Simulation summary

At the r²SCAN level, Ba2Ir2In3Sn in Cm shows a ΔHf of -0.53 eV/atom.
At the r²SCAN level, Ni3IrSi2 in Pmc2_1 shows a ΔHf of -0.56 eV/atom.
At the r²SCAN level, Ag8MnSe6 in Pmn2_1 shows a ΔHf of -0.21 eV/atom.
According to r²SCAN, K3Ba2PaO6 in C2/m has a ΔHf of -2.75 eV/atom.
According to r²SCAN, Ni6Pt2Sb in P-1 has a ΔHf of -0.08 eV/atom.
According to r²SCAN, Na2HoWO4(PO4) in Ibca has a ΔHf of -2.77 eV/atom.
According to r²SCAN, Pb2(BO3)F in P6_3/m has a ΔHf of -2.06 eV/atom.
According to r²SCAN, GdC6N9 in Cmcm has a ΔHf of -0.03 eV/atom.
At the r²SCAN+rVV10 level, C13H11N3O2S in P-1 shows a ΔHf of -0.06 eV/atom.
According to r²SCAN, Ta6VFe in I4/mmm has a ΔHf of 0.01 eV/atom.
At the r²SCAN level, LiSrSbS3 in P21/c shows a ΔHf of -1.36 eV/atom.
At the r²SCAN level, Sc6Ga2CN in Fm-3m shows a ΔHf of -1.05 eV/atom.